Computed values

crystal; case; theory; remark; result
Σ65 (970)[001] symmetric tilt grain boundary in bcc W; -; LAK + Landauer transport; the same calculation in r2SCAN missed its lab check; "resistance-area product 1.28 fΩ m²; R̄ 47.7 %; areal Landauer conductance 0.3727 ×10¹⁵ S/m²"
gaseous Si(iPr)Cl3; name: trichloro(isopropyl)silane; binary-encounter-Bethe (BEB) theory on Hartree-Fock orbitals with an ωB97M-V threshold; not checked against measurements; "maximum of the total ionization cross section σ_ion(E) for electron collisions 19.1 Å²; electron energy at the ionization cross section maximum 73 eV"
amorphous In-Ga-Zn oxide (In:Ga:Zn = 3:1:1); "O atom (neighbours In at 2.11 Å (which has 5 O), In at 2.14 Å (6 O), In at 2.18 Å (6 O), In at 2.31 Å (4 O); 2.59 Å from the defect) at an O vacancy (charge 0; the missing O was bonded to 4 In; nearest metals In at 1.9 Å, In at 2.0 Å, In at 2.6 Å, In at 2.6 Å and In at 3.6 Å)"; LAK with a full core hole on r²SCAN geometries; "such values missed their lab check; a learned potential made the glass"; "change in oxygen K-edge X-ray absorption onset energy from that of the same atom without the defect -0.12 eV; O K-edge absorption centroid shift relative to the same atom without the defect 0.09 eV"
MoF6/H(1 ML, fcc)/Ru(0001); coverage 0.99 per nm², intact; RPA@PBEsol//r²SCAN+rVV10; not checked against measurements; adsorption energy, negative when adsorption is favourable -0.54 eV
polar Pca2₁ phase of ZrO2 with 3.12 cat.% Sr and compensating vacancies on 1.56% of O sites; stress-free, one quasi-random Zr31SrO63 cell, uniform polarization reversal through the tetragonal structure; DFT (PBEsol); "the same calculation in r2SCAN+rVV10 missed its lab check; real films switch at far lower fields"; "homogeneous-switching coercive field from the path's steepest slope, forward 8.0 MV/cm; intrinsic switching field from the maximum slope of the energy path, backward 4.9 MV/cm"
a free-standing (001) film of 3 cation layers cut from polar orthorhombic (Pca21) HfO2; polar axis c, bare; one-shot HSE06 on r²SCAN+rVV10 orbitals and geometries; "not checked against measurements; it may have no barrier to the lower form; only metastable; the k-mesh can miss a band edge"; "ionisation potential at the positive polar surface 5.35 eV; ionization energy of the negative polar surface 7.97 eV; electron affinity (positive polarization face) 2.11 eV; depth of the conduction band minimum below the vacuum level of the negative polar face 4.73 eV; calculated bandgap (counting any surface states) 3.24 eV"
gas-phase dissociation Ru(CO)4(CNMe) → Ru(CO)4 + CNMe; CNMe: methyl isocyanide; ωB97M-V//ωB97X-D3(BJ); not checked against measurements; bond dissociation energy D_0 1.56 eV
the gas-phase reaction PH2(OiPr) → PH + iPrOH; -; transition-state theory on r²SCAN-D4//PBE0-D3(BJ); "not checked against measurements; the products need a change of spin"; "base-10 logarithm of the high-pressure limiting rate constant (in s⁻¹) at 200 °C -14.5; base-10 logarithm of the high-pressure limiting rate constant (in s⁻¹) at 300 °C -9.6; base-10 logarithm of the high-pressure limiting rate constant (in s⁻¹) at 400 °C -6.1"
vitreous CaMgSi2O6; reaction Mg-O + H2O → Mg-OH + H-O of one molecule with one Mg-O bond, at one 1.97 Å bond picked as typical, with the attacked Mg bonded to 6 O, and the leaving O to 1 Si, 1 Mg and 1 Ca at angles of 101° and 129° to the bond, in the product; r²SCAN+rVV10; "a learned potential made the glass; other bonds change too; the attacked bond doesn't fully break"; "Mg(attacked)–O(leaving) distance 2.11 angstrom; internuclear distance r between the attacked magnesium and the oxygen of the attacking molecule 1.95 angstrom; distance of the transferred hydrogen atom from the molecule's oxygen atom 2.69 angstrom; separation between the departing oxygen and the hydrogen being transferred 0.99 angstrom"
m-ZrO2; Te on the O site, on the O site with 4 Zr neighbours at a mean 2.21 Å, net spin 1 μB at charge +5 and 0 μB at charge +4, in a metastable form at charge +4; DD-r²SCAN; "it has rearranged away from the named sites; one charge is never the lowest (negative U); an unsure charge correction"; "mass-weighted structural difference ΔQ = (Σ m_i ΔR_i²)^½ between charge states +5 and +4 3.09 amu^½ Å; largest single-atom relaxation between charge states +5 and +4 0.34 angstrom"
the gas-phase dissociation nHexNH2 → CH3CH2CH2CH2CH2CH2NH + H; parent molecule: hexylamine; r²SCAN-D4//ωB97X-D3(BJ); not checked against measurements; bond dissociation energy D_0 3.99 eV
gas-phase electron–HfF2Cl2 collision process yielding the HfF2Cl⁺ fragment ion, a neutral Cl atom and 2 free electrons; -; B2GP-PLYP-D3(BJ)//ωB97X-D3(BJ); not checked against measurements; thermochemical threshold at 0 K 13.24 eV
AlMe3 adsorbed on bare CoSi2(111), ending in a Si-Co-Si trilayer; coverage 0.91 per nm², intact; r²SCAN+rVV10; at best metastable, as a reacted form is lower in r2SCAN+rVV10; "total Bader charge summed over the adsorbate atoms, net of nuclear charge 0.31 e; ΔΦ_ads -0.41 eV"
clean Pt(111); etch step HF(g) → F (on 1 Pt) + H (on 1 Pt) (HF breaking its H-F bond), 1.07 nm² cell; rev-vdW-DF2//r²SCAN+rVV10; "not checked against measurements; its electronic state is in doubt"; "activation barrier relative to the adsorbed state 0.78 eV; energy of the transition state relative to the isolated reactants 0.63 eV; reverse barrier 0.25 eV; maximum energy climb along the reaction path, from any state to a later one 0.78 eV"
wurtzite AlN doped with 8.33% Dy on the cation sites; stress-free, one quasi-random Al44Dy4N48 cell; r²SCAN+rVV10; -; open-circuit longitudinal sound velocity along the c axis 9.55 km s⁻¹
clean Cu(111); "bis(ethylcyclopentadienyl)ruthenium adsorbed on a full inhibitor layer of methanesulfonic acid (bound by MeSO3H → CH3SO3* + ½ H2; 5.4 per nm²), less one molecule per cell,, 1.48 nm² cell"; rev-vdW-DF2//r²SCAN+rVV10; "not checked against measurements; the reference layer relaxed to a lower form"; ΔE_ads for the molecularly adsorbed state (negative = stable) -0.72 eV